DFT results

Within r2SCAN+U+rVV10, FeVCl6 (space group C2/c, #15) is found to have an average QTAIM atomic volume of Fe of 9.1 Å3, an average QTAIM atomic volume of V of 9.2 Å3 and an average QTAIM atomic volume of Cl of 27.8 Å3.

Within r2SCAN, CuVO3 (space group Cm, #8) is found to have an elastic constant C44 of 17.5 GPa, an elastic constant C55 of 3.8 GPa, an elastic constant C66 of 15.9 GPa, an elastic constant C15 of 6.3 GPa, an elastic constant C25 of -5.0 GPa and an elastic constant C35 of 0.9 GPa.

Within r2SCAN, NaSr3RuO6 (space group R-3c, #167) is found to have an average QTAIM atomic volume of Na of 7.9 Å3, an average QTAIM atomic volume of Sr of 16.5 Å3, an average QTAIM atomic volume of Ru of 9.7 Å3 and an average QTAIM atomic volume of O of 14.5 Å3.

Y2Cu3Al5 (space group Ibam) was studied in r2SCAN, where its volume-specific absorption cross-section σ_abs/V of a small sphere in H₂O (400–700 nm) equals 16 μm²/μm³ and its volume-specific absorption cross-section σ_abs/V of a small sphere in H₂O (700–1350 nm) equals 7.2 μm²/μm³.